DFT results

* a free-standing (001) film of 6 cation layers cut from tetragonal (P42/nmc) Hf0.5Zr0.5O2, indexed on a 3.6 × 3.6 × 5.2 Å cell, Hf and Zr in alternate planes, with 3 H2O taken up on each face per 26 Å² cell: one-shot HSE06 on r2SCAN+rVV10 orbitals and geometries (remark: the same calculation in r2SCAN+rVV10 missed its lab check; the film left that phase as it relaxed, and what it became depends on the search) energy change from the bare film (per H2O taken up, negative if favorable) -0.932 eV
* SiMe3Cl adsorbed on bare MgO(100), coverage 0.71 per nm², intact: r2SCAN+rVV10 (remark: at best metastable, as a reacted form is lower in r2SCAN+rVV10) net Bader charge on the adsorbate -0.05 e, vacuum level shift on adsorption -0.40 eV
* amorphous In-Ga-Zn-O (In:Ga:Zn = 1:2:1), O atom (bonded to 2 In and 1 Ga at 1.83 to 2.13 Å), non-defective cell, melt-quench realization 2: DFT (r2SCAN) (remark: such values missed their lab check; a learned potential made the glass) quadrupole coupling C_Q of ¹⁷O 5.10 MHz, field-gradient asymmetry η 0.58
* low-density a-InGaZnO₄ (ρ = 5.53 g/cm³), Ga atom (bonded to 4 O at 1.82 to 1.94 Å), non-defective cell, melt-quench realization 2: r2SCAN with semicore states (remark: such values missed their lab check; a learned potential made the glass) quadrupole coupling C_Q of ⁷¹Ga 19.0 MHz